Calculations on negative charge carriers (e⁻) in PtGeS (Pca21) with r2SCAN + spin-orbit coupling (remark: The undoped crystal's own electrons and holes change the coefficient by 10 μV/K or more up to 10¹⁸ per cm³ at 900 K, and the second set's often at heavier doping and lower temperature too. Those values hang on the gap, and on giving electrons and holes the same relaxation time. r2SCAN usually makes a gap too narrow. HSE06 gives these bands a gap of 1.39 eV) yield a Seebeck coefficient at 300 K and a carrier concentration of 1e+18 cm⁻³ of -408 μV K⁻¹, a Seebeck coefficient at 300 K and a carrier concentration of 1e+19 cm⁻³ of -227 μV K⁻¹, a Seebeck coefficient at 300 K and a carrier concentration of 1e+20 cm⁻³ of -93 μV K⁻¹ and a Seebeck coefficient at 300 K and a carrier concentration of 1e+21 cm⁻³ of -40 μV K⁻¹. Calculations on electrons in NaPd3Si2 (Imm2) with r2SCAN + spin-orbit coupling (remark: The undoped crystal's own electrons and holes change the coefficient by 10 μV/K or more up to 10²¹ per cm³ at 300 K, up to 10²¹ at 600 K and up to 10²¹ at 900 K, and the second set's often at heavier doping and lower temperature too. Those values hang on the overlap, and on giving electrons and holes the same relaxation time. HSE06 gives these bands no gap) yield a Seebeck coefficient at 300 K and a carrier concentration of 1e+18 cm⁻³ of -9 μV K⁻¹, a Seebeck coefficient at 300 K and a carrier concentration of 1e+19 cm⁻³ of -9 μV K⁻¹, a Seebeck coefficient at 300 K and a carrier concentration of 1e+20 cm⁻³ of -9 μV K⁻¹ and a Seebeck coefficient at 300 K and a carrier concentration of 1e+21 cm⁻³ of -6 μV K⁻¹. With r2SCAN + spin-orbit coupling, we obtain for negative charge carriers (e⁻) in monazite-type BiPO4 a Seebeck coefficient at 300 K and a carrier concentration of 1e+18 cm⁻³ of -590 μV K⁻¹, a Seebeck coefficient at 300 K and a carrier concentration of 1e+19 cm⁻³ of -393 μV K⁻¹, a Seebeck coefficient at 300 K and a carrier concentration of 1e+20 cm⁻³ of -205 μV K⁻¹ and a Seebeck coefficient at 300 K and a carrier concentration of 1e+21 cm⁻³ of -70 μV K⁻¹. Calculations on holes in Cs2KSmCl6 (Fm-3m) with HSE06 hybrid DFT yield a Seebeck coefficient at 300 K and a carrier concentration of 1e+18 cm⁻³ of 756 μV K⁻¹, a Seebeck coefficient at 300 K and a carrier concentration of 1e+19 cm⁻³ of 557 μV K⁻¹, a Seebeck coefficient at 300 K and a carrier concentration of 1e+20 cm⁻³ of 359 μV K⁻¹ and a Seebeck coefficient at 300 K and a carrier concentration of 1e+21 cm⁻³ of 158 μV K⁻¹. Calculations on holes in BeO (F-43m) with r2SCAN + spin-orbit coupling yield a Seebeck coefficient at 300 K and a carrier concentration of 1e+18 cm⁻³ of 698 μV K⁻¹, a Seebeck coefficient at 300 K and a carrier concentration of 1e+19 cm⁻³ of 500 μV K⁻¹, a Seebeck coefficient at 300 K and a carrier concentration of 1e+20 cm⁻³ of 305 μV K⁻¹ and a Seebeck coefficient at 300 K and a carrier concentration of 1e+21 cm⁻³ of 129 μV K⁻¹. With HSE06 + spin-orbit coupling, we obtain for negative charge carriers (e⁻) in YPO4 (P21/c) a Seebeck coefficient at 300 K and a carrier concentration of 1e+18 cm⁻³ of -580 μV K⁻¹, a Seebeck coefficient at 300 K and a carrier concentration of 1e+19 cm⁻³ of -384 μV K⁻¹, a Seebeck coefficient at 300 K and a carrier concentration of 1e+20 cm⁻³ of -204 μV K⁻¹ and a Seebeck coefficient at 300 K and a carrier concentration of 1e+21 cm⁻³ of -85 μV K⁻¹. With HSE06 + spin-orbit coupling, we obtain for hole carriers in CaSiTeO6 (P312) (remark: The holes are so heavy that they may hop rather than move in bands, which the calculation assumes) a Seebeck coefficient at 300 K and a carrier concentration of 1e+18 cm⁻³ of 826 μV K⁻¹, a Seebeck coefficient at 300 K and a carrier concentration of 1e+19 cm⁻³ of 628 μV K⁻¹, a Seebeck coefficient at 300 K and a carrier concentration of 1e+20 cm⁻³ of 429 μV K⁻¹ and a Seebeck coefficient at 300 K and a carrier concentration of 1e+21 cm⁻³ of 232 μV K⁻¹. With r2SCAN + spin-orbit coupling, we obtain for hole carriers in NaInW2O8 (P2/c) a Seebeck coefficient at 300 K and a carrier concentration of 1e+18 cm⁻³ of 720 μV K⁻¹, a Seebeck coefficient at 300 K and a carrier concentration of 1e+19 cm⁻³ of 521 μV K⁻¹, a Seebeck coefficient at 300 K and a carrier concentration of 1e+20 cm⁻³ of 324 μV K⁻¹ and a Seebeck coefficient at 300 K and a carrier concentration of 1e+21 cm⁻³ of 131 μV K⁻¹.